Simulation summary

crystal; space group; functional; permittivity at 633 nm (ε1); permittivity at 633 nm (ε2)
Y6Ag5; Immm; r²SCAN; -4.6; 8.4
ordered La3IrSe0.5S1.5; #12; r2SCAN+rVV10; 5.5; 3.0